Calculated properties

We ran rev-vdW-DF2 on trigonal MoReSe₃Te in P3m1 (at a pressure of 6 GPa) and found that its unit cell dimension a is 3.307 Å, its unit-cell edge length c is 12.41 Å, its theoretical density is 9.133 g/cm^3, its mean nearest-neighbor separation is 2.547 Å, its d_min(Se–first shell) is 2.515 Å and its largest Se–ligand distance in the first coordination shell is 2.519 Å.
We ran r2SCAN on orthorhombic Ti₃Nb₂N₅ in Immm ((001) biaxial strain, ε = +1%) and found that its unit cell dimension a is 3.052 Å, its unit-cell parameter b is 4.357 Å, its unit-cell edge length c is 15.25 Å, its theoretical density is 6.540 g/cm^3, its mean nearest-neighbor separation is 2.133 Å and its d_min(N–first shell) is 2.116 Å.